Task: estimate the MACE-MPA-0 (machine-learned potential) result for a V_W^× center in Al2Mo3W3 in R32 (32-atom cell, from the pure elements).
Answer: defect formation enthalpy ΔH_f 2.5 eV

Q: What does AM05 give for a Nb_Rh^× center in Cu4NbRh in F-43m (24-atom cell, from the pure elements) (remark: doubtful: it includes the strain energy of another functional's geometry)?
A: The defect formation enthalpy ΔH_f is 1.3 eV.

Task: estimate the PET-OMat-S (machine-learned potential) result for a Zn_Au^× center (next to 1 Au and 11 Zn) in Au3Zn13 in Amm2 (32-atom cell, Au-rich).
Answer: defect formation enthalpy ΔH_f 0.7 eV

Task: estimate the optB88-vdW result for a neutral Si vacancy in CaAu6Si2 in P4/mmm (36-atom cell, from the pure elements) (remark: doubtful: it includes the strain energy of another functional's geometry).
Answer: defect formation enthalpy ΔH_f 0.8 eV

Q: What does MACE-MPA-0 (machine-learned potential) give for a V_O^× center in La2O6PtZn in R-3 (30-atom cell, from the pure elements)?
A: The defect formation enthalpy ΔH_f is 2.9 eV.

Q: What does LDA give for a V_Ti^× center in P2S6Ti in R3 (36-atom cell, from the pure elements) (remark: doubtful: it includes the strain energy of another functional's geometry)?
A: The defect formation enthalpy ΔH_f is 8.3 eV.

Q: What does GGA-PBEsol give for an As_i^× center in Al5As3Se3 in Pm (33-atom cell, from the pure elements)?
A: The defect formation enthalpy ΔH_f is 1.8 eV.

Task: estimate the r²SCAN result for a Li_i^× center in BLiO3Zn in P-1 (48-atom cell, from the pure elements).
Answer: defect formation enthalpy ΔH_f 1.0 eV

Task: estimate the rVV10 result for a V_Se^× center (site 4 of 5) in Se10Sn4Ta in P-3m1 (45-atom cell, from the pure elements) (remark: doubtful: the cells may differ in a second way, such as a distortion that only some of them made, so their differences needn't come from the stated change).
Answer: defect formation enthalpy ΔH_f 0.8 eV

Q: What does GGA-PBEsol give for a Cu_Pt^× center in Cu3Pt4W in C2/m (32-atom cell, from the pure elements) (remark: doubtful: it relaxed to a cell whose proportions differ from the given one's by over 8%)?
A: The defect formation enthalpy ΔH_f is 0.7 eV.

Q: What does HSE give for a neutral Te-on-Sn antisite (site 3 of 3) in Pb3CdSn3Te7 in P1 (28-atom cell, from the pure elements) (remark: doubtful: it includes the strain energy of another functional's geometry)?
A: The defect formation enthalpy ΔH_f is 1.3 eV.

Task: estimate the r2SCAN+D3(BJ)-ATM result for a V_In^× center (site 5 of 5) in As4GaIn5P2 in P3m1 (48-atom cell, from the pure elements) (remark: doubtful: it includes the strain energy of another functional's geometry).
Answer: defect formation enthalpy ΔH_f 3.7 eV

Task: estimate the r²SCAN result for a V_Ga^× center (4-fold site) in Ba5Ga5Si in P-6m2 (33-atom cell, from the pure elements).
Answer: defect formation enthalpy ΔH_f 1.6 eV

Task: estimate the GGA-PBEsol result for a V_Cu^× center (6-fold site) in Cu2P3Zr2 in P-1 (28-atom cell, from the pure elements).
Answer: defect formation enthalpy ΔH_f 0.5 eV

Task: estimate the GGA-PBEsol result for a V_Nb^× center (next to 3 Al, 12 Fe and 1 Ta) in AlFe8Nb2Ta in P3m1 (36-atom cell, from the pure elements).
Answer: defect formation enthalpy ΔH_f 3.6 eV

Task: estimate the GGA-PBEsol result for a V_Si^× center (site 3 of 3) in GeSi2 in Fmmm (60-atom cell, Si-rich).
Answer: defect formation enthalpy ΔH_f 2.9 eV

Q: What does HSE give for a neutral C vacancy in Zr3C2S in P63/mmc (48-atom cell, from the pure elements) (remark: doubtful: it includes the strain energy of another functional's geometry)?
A: The defect formation enthalpy ΔH_f is 2.6 eV.

Task: estimate the r²SCAN result for a V_Sr^× center in Pd3SiSr in P4/nmm (40-atom cell, from the pure elements) (remark: doubtful).
Answer: defect formation enthalpy ΔH_f 4.2 eV

Q: What does r²SCAN give for a Ni_Pd^× center in Co2NiPd in P-6m2 (36-atom cell, from the pure elements)?
A: The defect formation enthalpy ΔH_f is -0.4 eV.

Q: What does GGA-PBEsol give for a V_As^× center in AsBaCuS4 in I-4 (28-atom cell, from the pure elements)?
A: The defect formation enthalpy ΔH_f is 2.5 eV.

Q: What does r2SCAN+D3(BJ)-ATM give for a V_Al^× center in AlCl4Cs in Pnma (24-atom cell, from the pure elements) (remark: doubtful: the cell, or its vacuum, may be too small for this result)?
A: The defect formation enthalpy ΔH_f is 8.5 eV.

Task: estimate the AM05 result for a V_C^× center in CGe6Si in P1 (32-atom cell, from the pure elements) (remark: doubtful: it includes the strain energy of another functional's geometry).
Answer: defect formation enthalpy ΔH_f -1.7 eV

Task: estimate the PET-OMat-S (machine-learned potential) result for a Ru_Ir^× center in CoIrRu in I4mm (27-atom cell, from the pure elements).
Answer: defect formation enthalpy ΔH_f 0.2 eV

Task: estimate the PET-MAD-S 1.6 (machine-learned potential) result for a V_Se^× center (site 2 of 5) in Cu4K2Se9Y4 in C2/m (38-atom cell, from the pure elements).
Answer: defect formation enthalpy ΔH_f 3.8 eV

Task: estimate the LDA result for an O_i^× center in Au3Pt12V in P4/mmm (32-atom cell, from the pure elements) (remark: doubtful: it includes the strain energy of another functional's geometry).
Answer: defect formation enthalpy ΔH_f 2.1 eV

Q: What does r²SCAN give for a V_As^× center (next to 1 As, 1 Au and 2 Pt) in As8AuPt3 in R-3 (24-atom cell, from the pure elements)?
A: The defect formation enthalpy ΔH_f is 1.9 eV.

Task: estimate the r2SCAN+D3(BJ) result for a neutral Te-on-S antisite (site 1 of 2) in Hf3S5Te in P31m (27-atom cell, from the pure elements).
Answer: defect formation enthalpy ΔH_f 1.5 eV

Q: What does PET-MAD-S 1.6 (machine-learned potential) give for a neutral B-on-C antisite in YPdBC in P4/nmm (32-atom cell, from the pure elements)?
A: The defect formation enthalpy ΔH_f is 1.3 eV.

Task: estimate the GGA-PBEsol result for a Nb_i^× center in NbO14TaY6 in C2/m (44-atom cell, from the pure elements).
Answer: defect formation enthalpy ΔH_f 2.9 eV

Task: estimate the MS-B86bl result for a Zn_Au^× center (14-fold site) in Au2Mg3Sc2Zn in P-4m2 (32-atom cell, from the pure elements) (remark: doubtful: it includes the strain energy of another functional's geometry).
Answer: defect formation enthalpy ΔH_f 1.2 eV

Q: What does HSE give for a H_i^× center in Hf4InN3 in P6_3/mmc (48-atom cell, from the pure elements) (remark: doubtful: it includes the strain energy of another functional's geometry)?
A: The defect formation enthalpy ΔH_f is 0.3 eV.

Q: What does SCAN give for a neutral Si-on-Ge antisite (site 5 of 12) in Ge3Si in Cm (64-atom cell, Si-rich) (remark: doubtful: it includes the strain energy of another functional's geometry)?
A: The defect formation enthalpy ΔH_f is 0.1 eV.